DFT results

At the DFT-LDA level, the (100) surface of CaPdPtGe2 (space group P4/nmm) (4.3 Å film) shows a workfunction of 3.9 eV.
At the DFT-LDA level, a (10-10) film of Sc3IrGa2Al3 (approximately 12 Å thick, indexed in the unit cell of the ordered structure) shows a workfunction of 3.8 eV.
According to HISS, the (101) tetragonal Nb4CrSi3 surface (space group I4/mcm) (film thickness 10.9 Å) has a workfunction of 4.1 eV.
According to GGA-PBEsol, the (010) orthorhombic Y2Rh2In surface (space group Immm) (film thickness 11.6 Å) has a workfunction of 3.8 eV.
At the GGA-PBEsol level, the (110) tetragonal NbPdGa surface (space group I4mm) (film thickness 8.2 Å) shows a workfunction of 4.3 eV.
At the vdW-DF-cx level, the (110) orthorhombic La3IrAu surface (space group Cmcm) (film thickness 11.9 Å) shows a workfunction of 2.1 eV.
According to HSE03, the (110) surface of CaZrIr2 (space group P4/mmm) (9.1 Å film) has a workfunction of 3.8 eV.
At the r²SCAN+SOC level, the (100) tetragonal LaRu2GeSi surface (space group I4mm) (film thickness 8.5 Å) shows a workfunction of 4.1 eV.
According to r2SCAN meta-GGA, the (001) surface of IrIn2O6 (space group Pnnm) (8.7 Å film) has a workfunction of 5.0 eV.
At the r2SCAN meta-GGA level, the (11-20) hexagonal SrAl2 surface (space group P6/mmm) (film thickness 9.3 Å) shows a workfunction of 3.7 eV.
At the BEEF-vdW level, the (111) cubic VPd3 surface (space group Pm-3m) (film thickness 6.6 Å) shows a workfunction of 5.0 eV.
At the r2SCAN meta-GGA level, the (110) tetragonal LaYAl2 surface (space group P4/mmm) (film thickness 15.5 Å) shows a workfunction of 3.0 eV.